Simulation summary

pristine tungsten (110) substrate, surface W atom (bonded to H and 10 W, and to 2 C of the adsorbate; 0.1 Å above the adsorbate-free surface's top heavy atom; one of 2 alike) beside the adsorbed product of the step ZnEt* → Zn* + Et* (earlier: ZnEt2 dissociates at its bond to Et), surface coverage 0.88 nm⁻² / r²SCAN+rVV10 (remark: the product may have lower forms) / bond length W-H: 2.06 Å / shortest bond length W-W: 2.73 Å / longest bond length W-W: 3.18 Å / shortest bond length W-C (to the adsorbate): 2.26 Å / longest bond length W-C (to the adsorbate): 2.53 Å